Crystal, Space group, System, Functional, Result
CdWN2, "P63mc, No. 186", at the lattice parameters of ZnWN2, r2SCAN meta-GGA, lowest optical phonon at the zone centre (negative if imaginary) -57.01 cm⁻¹
Ga2Al2BP5, "R3m, No. 160", -, HSE06 hybrid DFT, calculated smallest direct gap 1.583 eV
V6C3N, "R3, No. 146", -, r²SCAN+SOC, density of states within about 0.2 eV of the Fermi level 0.633 states/eV per atom
TaPdGe2, "P4/nmm, No. 129", -, HSE06 hybrid DFT, energy of formation -0.34 eV/atom